Within LDA, Na₃CrH₆ [C2/m, no. 12] (-0.5% (001) biaxial strain) is found to have a magnetic moment per atom of 0.3 μ_B/atom.

Pb₂SnZr₃O₉ [Cmmm, no. 65] was studied in HSE06, where its calculated VBM–CBM gap equals 3.2 eV.